At the HISS level, a Si vacancy with 4 N in place of 4 C beside it near the interface of nitrided SiO2 on the polar faces of 4H-SiC (3.2 Å into the 4H-SiC from interface 1 (4H-SiC Si face (0001), SiO2 nitrided)) (remark: one site in one model; shallow levels aren't counted) shows a stable charge state at the VBM of 4H-SiC of 2 e and a stable charge state for EF at the 4H-SiC conduction band minimum of 0.00 e.